Calculated properties

L12 MnNi<sub>3</sub> (Pm-3m, No. 221) by PET-OMat-S (machine-learned potential) → formation energy -0.13 eV per atom
Co<sub>2</sub>Ir<sub>4</sub>MoTa (Pm, No. 6), 1/1 superlattice by BEEF-vdW (remark: doubtful: it includes the strain energy of another functional's geometry) → formation energy -0.35 eV per atom
BiCs<sub>2</sub>S<sub>4</sub>Sb (R3m, No. 160), 1/1 superlattice by PET-OMAD-S (machine-learned potential) → formation energy -0.75 eV per atom
MoPt3 (Pm-3m) by RPA@PBEsol (remark: doubtful: it includes the strain energy of another functional's geometry) → formation energy -0.14 eV per atom
BaSrC4 (Cm), 1 + 1 superlattice by rMS-RPBEl → formation energy -0.09 eV per atom
AsHf<sub>2</sub>Sc (Cmcm, No. 63) by DFT-r2SCAN → formation energy -0.72 eV per atom
Ir<sub>2</sub>LiSi (Fm-3m, No. 225) by DFT (LDA) → formation energy -0.73 eV per atom
AlB2-type zirconium diboride by TM → formation energy -1.11 eV per atom; vs experimental value: formation enthalpy = -76.7 kcal/mol, or -1.11 eV/atom (298 K)
TaTlZn<sub>2</sub> (P4/mmm, No. 123) by SevenNet-l3i5 (machine-learned potential) → formation energy 0.25 eV per atom
HfAuIn (F-43m) by WC → formation energy -0.46 eV per atom
D022 Ni<sub>3</sub>V by RPA@PBEsol (remark: doubtful: it includes the strain energy of another functional's geometry) → formation energy -0.21 eV per atom
Cu3In (Pm-3m) by DFT-HSE06 (remark: doubtful: it includes the strain energy of another functional's geometry) → formation energy -0.03 eV per atom
MgMnSe<sub>2</sub> (P4/nmm, No. 129), 4/4 superlattice by DFT-PBEsol (remark: not the ground state) → formation energy -0.74 eV per atom
CsLuTe2 (R-3m) by r2SCAN+D3(BJ) → formation energy -1.58 eV per atom
Al<sub>4</sub>Co<sub>6</sub>FeNi (Pmmm, No. 47), 1/1 superlattice by DFT-PBEsol → formation energy -0.38 eV per atom
AuMgPtTa (P4/mmm, No. 123), 2/2 superlattice by TPSS → formation energy -0.47 eV per atom